First-principles data

1. Al2 Ti1 (Cmmm), v$_\text{Al}$, the 2d Al site, with the a axis shorter than b: r2SCAN + defect scattering theory (remark: not checked against measurements) direction-averaged residual resistivity per atomic percent in the dilute limit 12.8 μΩ cm per at.%, residual resistivity increase per at.% of defects along [100], dilute limit 5.64 μΩ cm per at.%, b-axis residual resistivity per atomic percent in the dilute limit 11.2 μΩ cm per at.%, out-of-plane (c-axis) residual resistivity per at.%, dilute limit 21.7 μΩ cm per at.%